TiN(111), with a full layer of O in the places of the next N, and H on one O in three, acetic acid adsorbed, 0.93 nm² cell
functional: optB88-vdW//r²SCAN+rVV10
remark: not checked against measurements
E$_{ads}$ of the molecule (negative = bound): -0.97 eV

non-crystalline SiO$_{2}$ with an areal fluorine density of 4.1 atoms nm⁻², (dimethylamino)trimethylsilane adsorbed, cell footprint 1.45 nm²
functional: rev-vdW-DF2//r²SCAN+rVV10
remark: not checked against measurements; one patch of a glass that a learned potential made; the slab has a lower form
E$_{ads}$ of the molecule (negative = bound): -0.58 eV